First-principles data

Formula, Symmetry, Functional, Remark, Alloy formation enthalpy from the P4̄2m parent compounds Hf₃ZrO₈ and Ti₃ZrO₈ [meV/atom]
tetragonal ordered Hf₀.₅Ti₀.₂₅Zr₀.₂₅O₂, "P4̄2m, No. 111", PBEsol, doubtful: the cell and its end members may not have kept one structure, -30.88